Computed values

formula & space group & case & functional & remark & result \\
\hline
SrLaCoH6(110) slab & F-43m & thickness t = 5.1 Å & HISS & doubtful & computed E_gap 0.7 eV \\
Ti3TaMn2(110) slab & P4/mmm & thickness t = 8.4 Å & r²SCAN & - & E_vac − EF 4.5 eV \\